r²SCAN with spin–orbit coupling gives Al5Sb3Te3 in #25 (remark: The undoped crystal's own electrons and holes change the coefficient by 10 μV/K or more up to 10¹⁸ per cm³ at 900 K, and the second set's often at heavier doping and lower temperature too. Those values hang on the gap, and on giving electrons and holes the same relaxation time. r2SCAN usually makes a gap too narrow. HSE06 gives these bands a gap of 1.43 eV) a ratio of electrical conductivity to relaxation time at 600 K without doping of 0.00011 ×10¹⁸ per Ω m s and a ratio of electrical conductivity to relaxation time at 900 K without doping of 0.0084 ×10¹⁸ per Ω m s.